DFT results

Task: estimate the LAK on r2SCAN geometries result for an O atom (bonded to 3 In; to 4 In without the defect; 3.60 Å from the defect) at an O vacancy (charge 0; the missing O was bonded to 1 In, 1 Ga and 1 Zn; nearest metals In at 1.5 Å, Zn at 1.7 Å, Ga at 2.7 Å, Zn at 2.9 Å and Zn at 3.5 Å) in amorphous InGaZnO4 of low density (4.75 g/cm³) (remark: such values missed their lab check; a learned potential made the glass; includes a lasting rearrangement of the glass).
Answer: oxygen-17 quadrupolar coupling C_Q 1.70 MHz